The etch step (*Ge)2(*GeH)Ge• + CH3F(g) → (*Ge)2(*GeH)GeF + CH3(g) (the dangling bond taking F from CH3F) on Ge(100)-(2×1):H with one H per dimer atom (periodic slab with a lateral area of 1.28 nm²) was studied in transition-state theory on HSE06-D3(BJ)//r2SCAN+rVV10 with a ωB97M-V cluster correction (remark: r2SCAN+rVV10 missed its lab check on barriers; semilocal DFT tends to lower or remove radicals' barriers), where its log10 of the forward rate per vacant site (s⁻¹) from the gas at a reactant partial pressure of 1 Torr and 25 °C equals -16.1, its log10 of the forward rate per vacant site (s⁻¹) from the gas at a reactant partial pressure of 1 Torr and 250 °C equals -7.3, its log10 of the forward rate per vacant site (s⁻¹) from the gas at a reactant partial pressure of 1 Torr and 600 °C equals -2.4, its log10 of the elementary-step rate constant in s⁻¹ from the adsorbed state at T = 25 °C equals -9.9 and its log10 of the elementary-step rate constant in s⁻¹ from the adsorbed state at T = 250 °C equals -0.1.
Within HSE06-D3(BJ)//r2SCAN+rVV10, the reaction Al* + In(CH3)3(g) → [1 In in Al's place]* + Al(CH3)3(g) at a top Al atom (originally bonded to 3 O) on bare α-Al2O3(0001) (1.37 nm² cell) (remark: not checked against measurements) is found to have a conversion energy ΔE_conv of 3.17 eV.
A Zn atom (bonded to 4 O; 3.02 Å from the defect) at interstitial H (charge +1; as a hydroxyl; nearest metals Ga at 2.4 Å, Zn at 2.4 Å, Zn at 2.5 Å, Zn at 2.9 Å and Zn at 3.0 Å) in amorphous Ga-Zn oxide (Ga:Zn = 1:2) was studied in HSE06 on r2SCAN geometries (remark: such values missed their lab check; a learned potential made the glass; includes a lasting rearrangement of the glass), where its C_Q(⁶⁷Zn) equals 30.0 MHz.
N on O's site next to a vacancy of Ga in beta-Ga2O3 (C2/m) (on the Ga site with 4 O neighbours at a mean 1.84 Å and the O site with 3 Ga neighbours at a mean 1.87 Å, net spin 0 μB at charge +2 and 1 μB at charge +1) was studied in r²SCAN (remark: one charge is never the lowest (negative U); the same atoms are lower as another defect; it has rearranged away from the named sites; the host also self-traps holes; such energies were too low in their lab check), where its E_em for hole capture at q = +1 (vertical, if radiative) equals 0.24 eV.
A Zn atom (bonded to 4 O; 3.93 Å from the defect) at an O vacancy (charge 0; the missing O was bonded to 2 In and 2 Zn; nearest metals Zn at 1.4 Å, In at 1.8 Å, Zn at 1.9 Å, In at 2.5 Å and In at 3.5 Å) in amorphous In-Ga-Zn oxide (In:Ga:Zn = 2:1:3) was studied in r²SCAN (remark: such values missed their lab check; a learned potential made the glass), where its C_Q(⁶⁷Zn) equals -22.9 MHz and its electric field gradient asymmetry parameter equals 0.20.
Within r2SCAN-D4//ωB97X-D3(BJ), the homogeneous gas-phase protolytic reaction between MoCl₂I₃ and HI producing MoClI₄ and HCl (remark: the same calculation in ωB97M-V missed its lab check on activation energies) is found to have an activation enthalpy ΔH‡ at 298 K for the doublet pathway from isolated reactants of 18.4 kJ/mol.
Scandium at the gallium position next to calcium at the gallium position in wurtzite gallium nitride (charge +1, spin 1, about Cs symmetry, nucleus: N with 4 Ga at 1.93 to 1.96 Å, 2.89 Å from the atom with the most spin, mean of 2 alike) was studied in HSE06, where its p-projected spin magnetization within the atom's PAW sphere equals 0.051 electrons.
La-substituted polar orthorhombic ZrO₂ with La on 6.25% of cation sites and 1.56% of the O sites vacant to compensate it ((111) film, 0% biaxial strain, Zr₃₀La₂O₆₃ SQS cell, homogeneous polarization switching with polar and spacer layers interchanged) was studied in PBEsol (remark: not checked against measurements), where its activation barrier for ferroelectric switching equals 33.5 meV per formula unit, its energy of the polarization-reversed state with respect to the starting state, for a fixed dopant arrangement equals 25.0 meV per formula unit and its c-axis spontaneous polarization, half the polarization change on switching equals 45.8 μC/cm².
the reaction Ru(acac)2(CO)2* → Ru(CH3C(O)CC(CH3)O)(acac)(CO)2* + H* on Al-terminated RuAl(100) precovered with 14.9 Al per nm² (1.61 nm² cell, acac: acetylacetonate) was studied in harmonic transition-state theory on rev-vdW-DF2 (remark: this method missed its lab check on clean surfaces' barriers; the layer is metastable; may be too fast, as any rise to the separated fragments isn't counted), where its log10 of the reaction probability per incident gas molecule at 300 °C equals -6.4.
A missing antimony atom in the antimony-terminated core of the 30° Shockley partial in aluminum antimonide (F4̄3m) (Burgers vector 1/6⟨112⟩, line along ⟨110⟩, glide plane (111), core structure: glide set, with its core atoms paired along the line, one defect per 17.5 Å of line) was studied in r²SCAN (remark: not checked against measurements), where its (+1/-1) transition level above the bulk valence band maximum for the defect in bulk material equals 0.50 eV and its (-1/-3) transition level above the bulk valence band maximum for the defect in bulk material equals 0.97 eV.
Within r2SCAN+rVV10, an originally bare rutile-type GeO₂(110) slab with 5.6 O nm⁻² removed and 2 F added in place of each (lateral cell area of 1.07 nm²) (remark: sensitive to the slab's thickness) is found to have a valence-band maximum (VBM) of the upper half-slab on the absolute vacuum scale of -9.74 eV and a CBM of the slab's upper half vs. vacuum of -6.49 eV.
gaseous AsH2(hmds)⁺ (doublet, cation of: (bis(trimethylsilyl)amino)arsine) was studied in ωB97X-D3(BJ), where its zero-point energy equals 6.737 eV.